Computed values

r2SCAN predicts that the Mo Σ9(221) grain boundary has a boundary energy γ of 2.27 J/m2, an excess volume of 0.272 Å and a RA product of 0.8632 fΩ m².
PET-MAD (a learned potential) gives a Σ27(115) grain boundary in Cu a boundary energy γ of 0.778 J/m2 and an excess volume of 0.167 Å.
LDA (VASP, on a learned potential's structure, mesh ang: 32) predicts that a (10-13) boundary between two Ru grains has a boundary energy γ of 0.872 J/m2.